{"compound": "RbZn2BO3F2", "space_group": "R32", "method": "SevenNet-l3i5 (machine-learned potential)", "Voigt–Reuss–Hill shear modulus [GPa]": 15.43, "VRH-averaged elastic modulus E [GPa]": 38.82, "single-crystal elastic constant C11 [GPa]": 93.66, "single-crystal elastic constant C12 [GPa]": 39.55, "single-crystal elastic constant C13 [GPa]": 10.05, "single-crystal elastic constant C33 [GPa]": 18.33}
{"compound": "Zn₂YSi₂", "space_group": "P3̄m1", "method": "PBE", "remark": "doubtful: it includes the strain energy of another functional's geometry", "formation enthalpy [eV atom⁻¹]": -0.28}
{"compound": "Sn₂S₃Se", "space_group": "Pm", "method": "PBE+D3(BJ)", "remark": "doubtful", "effective mass of electrons [mₑ]": 0.35}
{"compound": "Ni₂CrTiB₂", "space_group": "P6̄2m", "method": "PBE", "magnetic moment per atom [μB per atom]": 0.16}
{"compound": "ZrHfGe₂O₈", "space_group": "Pmmm", "method": "PET-OMat-S (machine-learned potential)", "softest optical mode frequency at q = 0 (negative if unstable) [cm-1]": 47.27}
{"compound": "MgP₂SnS₆", "system": "free-standing 2D crystal, biaxially strained in plane by -1.6%", "method": "HSE06@PBE", "theoretical energy gap [eV]": 2.55}
{"compound": "TiZrP₂Br₂", "system": "free-standing 2D crystal", "method": "LDA", "remark": "doubtful", "average DOS within approximately ±0.2 eV of the Fermi level [states/eV per atom]": 0.298}
{"compound": "Cu₂La", "space_group": "P6/mmm", "method": "rSCAN", "formation enthalpy [eV atom⁻¹]": -0.20}
{"compound": "AuBa₂SbSe₄", "space_group": "Pmmm", "method": "r2SCAN", "theoretical density [g/cc]": 5.956, "average nearest-neighbour interatomic distance [Å]": 2.966, "lattice constant a [Å]": 4.430, "b [Å]": 5.957, "unit cell dimension c [Å]": 9.606, "avg. NN distance at the Se site (6 neighbors) [Å]": 3.189}
{"compound": "ReVS₃Se", "space_group": "P3m1", "system": "at the lattice parameters of SnReS₃Se", "method": "r²SCAN+rVV10", "theoretical energy gap [eV]": 0.00}
{"compound": "Mo2SeTe3", "space_group": "P3m1", "system": "+1.6% uniaxial strain along [0001]", "method": "PBE0", "remark": "doubtful: the pseudopotential, basis or grid may have caused an error", "theoretical E_g^dir [eV]": 1.990}
{"compound": "Al₂EuGe₂O₈", "space_group": "P3̄", "method": "PBE+U", "maximum spin magnetic moment on a single atom [Bohr magnetons]": 6.740}
{"compound": "MnGeN2", "space_group": "P3m1", "system": "-2% biaxial strain in the (0001) plane", "method": "SevenNet-0 (machine-learned potential)", "remark": "not the ground state", "mean atomic volume [Å³/atom]": 11.8}
{"compound": "B₅AlN₅P", "space_group": "P3m1", "method": "MACE-MPA-0 (machine-learned potential)", "single-crystal elastic constant C44 [GPa]": 141.6}
{"compound": "GaIn3N4", "space_group": "Pm", "method": "PBE", "remark": "doubtful: so small a gap may close between the k-points", "theoretical energy gap [eV]": 0.10}
{"compound": "PtCoRu₂Si₈", "space_group": "R3̄m", "method": "PBE", "theoretical density [g/cc]": 6.341, "average nearest-neighbour interatomic distance [Å]": 2.391, "lattice constant a [Å]": 3.900, "unit cell dimension c [Å]": 40.59, "avg. NN distance at the Pt site (8 neighbors) [Å]": 2.519}